DFT results

Cl atom loss from gaseous MoCl2 to form MoCl
functional: CCSD(T)//ωB97X-D3(BJ)
remark: not checked against measurements
bond dissociation energy at 0 K: 3.92 eV

initially clean m-HfO2(001) with 2.8 HCl/nm² adsorbed (rearranged structure), 1.05 nm² cell
functional: r²SCAN+rVV10
highest occupied level of the slab's upper half (relative to vacuum): -7.97 eV
lowest unoccupied level of the slab's upper half (relative to vacuum): -3.22 eV

the gas-phase dissociative electron attachment e⁻ + RuF3Cl → RuF3 + Cl⁻
functional: PBE0-D3(BJ)//ωB97X-D3(BJ)
remark: not checked against measurements; a ground state's spin is unsure
thermochemical threshold energy at 0 K: -1.03 eV

an O vacancy with added 2 H near the interface of amorphous HfO2 on amorphous InGaZnO4, 5.7 Å into the amorphous HfO2 from interface 1
functional: hybrid DFT (HSE06)
remark: one site in one model; shallow levels aren't counted; the passivant doesn't stay bonded at the defect; includes a wider rearrangement of the stack
stable charge across the gap of amorphous InGaZnO4: 4 e